formula, space group, theory, shear modulus [GPa], Young's modulus [GPa]
Hf2PtCu, Fm-3m, r2SCAN, 31, 87
Fe5B2, C2/c, r2SCAN, 86, 226
Sc5TeSe5, C2/m, r2SCAN, 44, 109
MgSc2O4, Fd-3m, r²SCAN+rVV10, 80, 207
Pr2Pd4P3, I-4m2, r2SCAN, 52, 137
SrIrIn2, Cmcm, r²SCAN+rVV10, 29, 75
Y4GaTe3, P2/c, r²SCAN+rVV10, 37, 93
SrAg12, I4/mmm, r2SCAN, 23, 63
silicon monoselenide, Pnma, r²SCAN+rVV10, 21, 50
Y4N3, R-3m, r2SCAN, 64, 161
LaZnGa, C2/m, r2SCAN, 42, 102
Sr3GaGe3, Imm2, r2SCAN, 33, 80
Nb2Ru3Zn, P-3m1, r2SCAN, 108, 282
Hf5BN4, R-3m, r2SCAN, 162, 400
CaCu, P21/m, r2SCAN, 21, 53
PrMn2Ge2, I4/mmm, r2SCAN, 56, 136